Task: estimate the LAK ΔSCF on r2SCAN geometries result for an O atom (neighbours Ga at 1.77 Å (which has 4 O), Ga at 1.79 Å (4 O); 2.46 Å from the defect) at an O vacancy (charge 0; the missing O was bonded to 1 In, 2 Ga and 1 Zn; nearest metals Ga at 1.6 Å, In at 2.1 Å, Ga at 2.2 Å, Zn at 2.5 Å and Ga at 2.9 Å) in low-density amorphous InGaZnO₄ (4.75 g/cm³) (remark: not checked against measurements; a learned potential made the glass).
Answer: core-level O 1s binding-energy shift (relative to its element's mean in the defect-free film) -0.95 eV

Task: estimate the PBEsol ΔSCF on r2SCAN+rVV10 geometries result for an O atom (in H3O3Si; bonded to 2 O) of the adsorbed product of the step O-SiH3* + O3 → O-SiH2(OOOH)* (earlier: SiH3(NiPr2) binds at O-H and loses NiPr2 as HNiPr2) on (101) face of alpha-cristobalite SiO₂ carrying 4.9 hydroxyls per square nanometre as single silanols (coverage 0.61 × 10¹⁴ cm⁻²) (remark: not checked against measurements; the product may have lower forms; less sure, as electrons probably drifted into a level that the hole pulls down).
Answer: core-level O 1s binding-energy shift (relative to O bonded to 2 O in gaseous O3) -6.19 eV